Calculated properties

| compound | space group | system | method | remark | result |
|---|---|---|---|---|---|
| NiRh6V5 | Immm | - | r2SCAN+rVV10 | - | D(E) averaged from about 0.4 eV below to about 0.4 eV above EF 0.913 states/eV per atom |
| Zn3Zr2Hf | I4/mmm | ordered I4/mmm structure with 56% unlike-atom pairs | DFT (r2SCAN) | - | D(E) averaged from about 0.4 eV below to about 0.4 eV above EF 0.409 states/eV per atom; ΔE relative to the P4/mmm configuration 0.643 meV atom⁻¹ |
| Ca5Ir3S12 | P-62m | +1.6% uniaxial strain along [1-100], other dimensions held | hybrid DFT (HSE06) | - | D(E) averaged from about 0.4 eV below to about 0.4 eV above EF 0.430 states/eV per atom |
| Ag3TeSe4 | Pm-3m | ordered C2/m structure with 50% unlike-atom pairs | mBEEF | - | D(E) averaged from about 0.4 eV below to about 0.4 eV above EF 0.453 states/eV per atom |
| La2YNi9 | R-3m | +1.12% shear strain between [0001] and [1-100] | DFT (PBEsol) | - | D(E) averaged from about 0.4 eV below to about 0.4 eV above EF 0.963 states/eV per atom; strain energy 0.275 meV atom⁻¹; τ 0.541 GPa |
| Ni3CoCa2 | C2/m | - | DFT (r2SCAN) | - | D(E) averaged from about 0.4 eV below to about 0.4 eV above EF 0.726 states/eV per atom; highest spin magnetic moment among all atomic sites 1.782 Bohr magnetons |
| Ga3ZnMg2Sr2Si4 | Cm | - | hybrid DFT (HSE06) | - | D(E) averaged from about 0.4 eV below to about 0.4 eV above EF 0.186 states/eV per atom |
| SnHfTe4 | P-3m1 | at 4 gigapascals | HSE06+D3(BJ) | - | D(E) averaged from about 0.4 eV below to about 0.4 eV above EF 0.230 states/eV per atom |
| TlFe2Te3 | Cmcm | UUDD spin arrangement | AM05 | - | D(E) averaged from about 0.4 eV below to about 0.4 eV above EF 0.745 states/eV per atom; highest spin magnetic moment among all atomic sites 1.920 Bohr magnetons; relative energy ΔE (FM start = 0) -13.09 meV per Fe atom |
| CeSb5 | C2/m | - | PBEsol+D4 | - | D(E) averaged from about 0.4 eV below to about 0.4 eV above EF 1.316 states/eV per atom |
| Ti2CrCoPt2Al2 | P4mm | - | DFT (r2SCAN) | doubtful | D(E) averaged from about 0.4 eV below to about 0.4 eV above EF 0.433 states/eV per atom; spin polarisation of the electronic states near the Fermi level 48.97 %; highest spin magnetic moment among all atomic sites 1.466 Bohr magnetons |
| HfZrTi2Si8 | Pm | +0.8% biaxial strain in the (100) plane | LAK | - | D(E) averaged from about 0.4 eV below to about 0.4 eV above EF 0.257 states/eV per atom |